r2SCAN+rVV10 gives Bi₃EuO₄Cl₃ in #107 a density of 7.71 g/cm³, an energy above competing phases of 6 meV/atom, a cohesive energy of 4.18 eV/atom and a states at Fermi level of 0.39 per eV per atom.

DFT (r2SCAN) predicts that ThMn₇O₁₂ in #1 has a density of 6.21 g/cm³, an energy above competing phases of 97 meV/atom and a cohesive energy of 5.43 eV/atom.

r2SCAN+rVV10 gives TiRa₂PoO₆ in #160 a density of 8.71 g/cm³, an energy above competing phases of -1 meV/atom and a cohesive energy of 5.46 eV/atom.

DFT (r2SCAN) predicts that Zr2Be3Si in P6/mmm has a density of 4.67 g/cm³, an energy above competing phases of 32 meV/atom, a cohesive energy of 5.08 eV/atom and a states at Fermi level of 0.38 per eV per atom.

DFT (r2SCAN) predicts that monoclinic NbTbO₄ has a density of 7.04 g/cm³ and an energy above competing phases of -116 meV/atom.

DFT (PBE) predicts that FeGd₂C₂Br in #38 has a density of 7.14 g/cm³, an energy above competing phases of 24 meV/atom, a cohesive energy of 5.55 eV/atom and a states at Fermi level of 0.11 per eV per atom.

r2SCAN+rVV10 predicts that RuSr₂O₃Cl in #129 has a density of 5.41 g/cm³, an energy above competing phases of 123 meV/atom, a cohesive energy of 5.24 eV/atom and a states at Fermi level of 0.23 per eV per atom.

DFT (r2SCAN) gives CuBa₂TlO₅ in #123 a density of 7.49 g/cm³, an energy above competing phases of 58 meV/atom, a cohesive energy of 4.40 eV/atom and a states at Fermi level of 0.38 per eV per atom.

DFT (r2SCAN) predicts that Sn₃Ir₃Hf₂Lu in #44 has a density of 12.47 g/cm³, an energy above competing phases of 45 meV/atom, a cohesive energy of 6.14 eV/atom and a states at Fermi level of 1.15 per eV per atom.

DFT (r2SCAN) predicts that V₂FeSe₄ in #8 has a density of 5.85 g/cm³, an energy above competing phases of 16 meV/atom and a cohesive energy of 4.26 eV/atom.

r2SCAN+U gives MoO(PO4) in Cc a density of 3.96 g/cm³. In experiments on MoO(PO4) (P4/n), the density is 4.06 g/cm³ (single crystal, directly measured density).

DFT (r2SCAN) predicts that Ru₂Gd₅O₁₂ in #12 has a density of 7.59 g/cm³, an energy above competing phases of -29 meV/atom and a cohesive energy of 6.44 eV/atom.

DFT (r2SCAN) predicts that LuBiF6 in P21/m has a density of 8.04 g/cm³, an energy above competing phases of 6 meV/atom and a cohesive energy of 4.98 eV/atom.

DFT (r2SCAN) gives Re₂YB₂ in #70 a density of 10.78 g/cm³, an energy above competing phases of 156 meV/atom, a cohesive energy of 6.64 eV/atom and a states at Fermi level of 0.46 per eV per atom.

DFT (PBE) gives Mo₃Ba₄O₁₃ in #217 a density of 4.89 g/cm³, an energy above competing phases of 67 meV/atom and a cohesive energy of 5.86 eV/atom.

r2SCAN+U predicts that CoNiSr₃O₅ in #15 has a density of 5.50 g/cm³ and an energy above competing phases of 41 meV/atom.

vdW-DF-cx gives SrBa₂I₆ in #147 a density of 5.14 g/cm³ and an energy above competing phases of 10 meV/atom.

DFT (r2SCAN) gives PtKCs in #62 a density of 5.70 g/cm³ and a cohesive energy of 2.50 eV/atom.

r2SCAN+D4 predicts that Y₇Te₈I₅ in #8 has a density of 4.97 g/cm³ and an energy above competing phases of 18 meV/atom.

DFT (r2SCAN) gives Bi₉Pb₂In₉ in #160 a density of 7.10 g/cm³, an energy above competing phases of 24 meV/atom, a cohesive energy of 2.44 eV/atom and a states at Fermi level of 0.09 per eV per atom.

DFT (r2SCAN) gives InAuPdLaSb in #129 a density of 9.63 g/cm³, a cohesive energy of 4.16 eV/atom and a states at Fermi level of 0.355 per eV per atom.

r2SCAN+rVV10 gives MgBa₂Cl₆ in #139 a density of 3.64 g/cm³ and a cohesive energy of 4.28 eV/atom.

r2SCAN+rVV10 gives LiOH·3H₂O in #1 a density of 1.50 g/cm³ and a cohesive energy of 3.64 eV/atom.

DFT (PBE) gives CoY₆Te₂ in #189 a density of 5.88 g/cm³, an energy above competing phases of 3 meV/atom, a cohesive energy of 4.57 eV/atom and a states at Fermi level of 1.35 per eV per atom.